Formula & Case & Method & Remark & I$_{IR}$ per cell (E ⊥ surface) [km/mol] \\
\hline
amorphous SiO2 with 4.1 OH per nm² & band of the umbrella of CH3 bonded to O (one mode per cell) at the reacting site after the step O-H* + SiMe3(OMe) → O-SiMe2(OMe)* + CH4, 1.5 nm² cell & rev-vdW-DF2 & not checked against measurements; one small patch, and a learned potential made the glass; the product may have lower forms & 0.0 \\